{"compound": "trigonal AgCoRhF₆ (silver cobalt rhodium fluoride)", "space_group": "P312", "system": "calculated at 300 K", "method": "r²SCAN+U", "κ_ph ∥ a [W/m-K]": 2.3, "κ_L,b [W/m-K]": 2.3, "lattice part of the thermal conductivity along c [W/m-K]": 1.1}
{"compound": "MgSiO₃ post-perovskite", "system": "calculated at 300 K", "method": "r2SCAN", "lattice thermal conductivity [W/m-K]": 17, "lattice contribution to thermal conductivity in the isotopically pure limit [W/m-K]": 17, "κ_L at 100 nm grain size [W/m-K]": 13, "thermal diffusivity α (lattice only) [mm²/s]": 5.0, "volumetric heat capacity at constant volume [MJ/(m³ K)]": 3.28, "anharmonic phonon line width in % of frequency (heat-capacity-weighted average)": 1.7, "measured": "MgSiO3 (enstatite, Pbca): thermal conductivity 4.47 W/(m K) (293 K)"}
{"compound": "CsLaZnTe3", "space_group": "Cmcm", "system": "at 300 K", "method": "r²SCAN+rVV10", "lattice thermal conductivity [W/m-K]": 0.87, "lattice contribution to thermal conductivity in the isotopically pure limit [W/m-K]": 0.88, "κ_L at 100 nm grain size [W/m-K]": 0.74, "thermal diffusivity α (lattice only) [mm²/s]": 0.82, "volumetric heat capacity at constant volume [MJ/(m³ K)]": 1.06, "anharmonic phonon line width in % of frequency (heat-capacity-weighted average)": 3.1}
{"compound": "monoclinic Ca₂SnO₂S₂", "space_group": "C2/m", "system": "calculated at 300 K", "method": "r2SCAN", "κ_ph ∥ a [W/m-K]": 3.4, "κ_L,b [W/m-K]": 4.7, "lattice part of the thermal conductivity along c [W/m-K]": 3.4}